Sr4AlGa3O10 in No. 42 by DD-RSH-CAM -> calculated smallest valence-to-conduction band gap at the same k-point 5.486 eV
HfAuPtZn in No. 216 by HISS+SOC -> calculated band-gap energy 0.00 eV
Pt3Cu in No. 123 by DFT-PBEsol -> near-Fermi-level density of states (DOS, window half-width ≈ 0.4 eV) 1.223 states/eV per atom
Al2ZrO5 in No. 63, +1% biaxial strain in the (001) plane, other dimensions held by DFT-PBEsol -> calculated smallest valence-to-conduction band gap at the same k-point 4.900 eV
TiMo in Cmm2 by DFT-PBEsol -> near-Fermi-level density of states (DOS, window half-width ≈ 0.2 eV) 1.293 states/eV per atom, Drude plasma energy ħω_p averaged over directions 4.936 eV, directionally averaged resistivity–mean free path product 7.960 10⁻¹⁶ Ω m²
BaVN3 in No. 63, at 4 GPa by PET-MAD-S 1.6 (machine-learned potential) -> lowest zone-center optical phonon frequency (negative if imaginary) -123.2 cm⁻¹
CaTeF6 in No. 225 by WC -> calculated smallest valence-to-conduction band gap at the same k-point 4.495 eV
LaY4Si2O12 in No. 12 by DFT-PBEsol -> calculated band-gap energy 0.00 eV
orthorhombic LaYO3 in Pnma, -1.2% biaxial strain in the (001) plane by evGW0@PBEsol -> calculated smallest valence-to-conduction band gap at the same k-point 8.127 eV
Nb4N3 in No. 166 by PET-MAD-S 1.6 (machine-learned potential) -> G_VRH 72.15 GPa, isotropic Young's modulus in the Voigt–Reuss–Hill (VRH) scheme 191.0 GPa, elastic stiffness constant C11 267.8 GPa, elastic stiffness constant C12 78.87 GPa, elastic stiffness constant C13 209.1 GPa, elastic stiffness constant C33 317.9 GPa
InRh2Si in No. 123 by MACE-MPA-0 (machine-learned potential) -> atomic volume 14.9 Å³ per atom
Au6LiAg in No. 65 by DFT-r2SCAN -> near-Fermi-level density of states (DOS, window half-width ≈ 0.4 eV) 0.265 states/eV per atom, highest Γ-point phonon frequency of the simulation cell 271.0 cm⁻¹, enthalpy of mixing ΔH_mix from the I4/mmm end members Au3Ag and Au3Li 4.599 meV per atom
MgPt6Ag in No. 225 by DFT-r2SCAN -> atomic volume 15.4 Å³ per atom
palladium trifluoride in No. 167 by HSE12s (remark: doubtful: it relaxed to a cell whose proportions differ from the given one's by over 8%) -> near-Fermi-level density of states (DOS, window half-width ≈ 0.2 eV) 0.279 states/eV per atom
In5GaP5Bi in No. 25 by PET-MAD-S 1.6 (machine-learned potential) (remark: without LO-TO splitting) -> highest phonon wavenumber at q = 0 (without LO–TO splitting) 338 cm⁻¹
BaLaCa2Pt in No. 123 by DFT-HSE06 -> calculated band-gap energy 0.00 eV
W3N2 in R-3m by DFT (LDA) -> formation energy per atom -0.24 eV atom⁻¹
PbGe2Si3N8 in R-3m by PET-OMat-S+D3(BJ) (machine-learned potential) (remark: without LO-TO splitting) -> highest phonon wavenumber at q = 0 (without LO–TO splitting) 828 cm⁻¹
Ti4NiPt3Ge4 in No. 215 by DFT-PBEsol -> electron band mass 1.23 m0
HfNi2Si2 in No. 139 by DFT-PBEsol -> near-Fermi-level density of states (DOS, window half-width ≈ 0.2 eV) 0.530 states/eV per atom, Drude plasma energy ħω_p averaged over directions 5.387 eV, in-plane Drude plasma frequency 4.700 eV, c-axis Drude plasma frequency 6.547 eV, directionally averaged resistivity–mean free path product 9.656 10⁻¹⁶ Ω m², basal-plane ρλ 11.72 10⁻¹⁶ Ω m²
GaAlAsN in No. 156 by DFT-PBEsol -> formation energy per atom -0.28 eV atom⁻¹
TaZrCrRu in P4mm by MACE-MPA-0 (machine-learned potential) -> atomic volume 16.2 Å³ per atom
HfZrZn2 in No. 99 by vdW-DF3-opt2 -> near-Fermi-level density of states (DOS, window half-width ≈ 0.2 eV) 0.714 states/eV per atom, average Fermi velocity 3.516 10⁵ m/s
Ag2ScInBr6 in No. 146 by DFT-r2SCAN -> formation energy per atom -1.20 eV atom⁻¹
Fr2AgGaF6 in No. 225 by DFT-HSE06 (remark: without LO-TO splitting) -> highest phonon wavenumber at q = 0 (without LO–TO splitting) 498 cm⁻¹
Y6C2NO3 in No. 12 by AM05 (remark: doubtful: it includes the strain energy of another functional's geometry) -> enthalpy of mixing ΔH_mix from the R-3m end members Y2NO and Y2CO -32.19 meV per atom
Ba2Au in No. 166 by DFT-PBEsol -> bulk modulus B 12 GPa
SrLa2HfO6 in No. 148 by DFT-PBEsol -> total (electronic + ionic) dielectric constant 24.8
La3P2Se in No. 71 by DFT-HSE06 -> atomic volume 27.7 Å³ per atom
MgLaNO in No. 123 by DFT-HSE06 -> formation energy per atom -1.81 eV atom⁻¹
molybdenum dinitride in No. 194 by DFT-r2SCAN -> lowest zone-center optical phonon frequency (negative if imaginary) 160.0 cm⁻¹, lattice thermal conductivity at 300 K, averaged over x, y and z 122.3 W m-1 K-1, in-plane (⊥ c) lattice thermal conductivity at 300 K 116.3 W m-1 K-1, c-axis lattice thermal conductivity at 300 K 134.3 W m-1 K-1, lattice thermal conductivity (κ_xx + κ_yy + κ_zz)/3 at 300 K with one isotope per element 170.3 W m-1 K-1
cubic CaTiO3 in Pm-3m by DFT-PBEsol (remark: without LO-TO splitting) -> highest phonon wavenumber at q = 0 (without LO–TO splitting) 589 cm⁻¹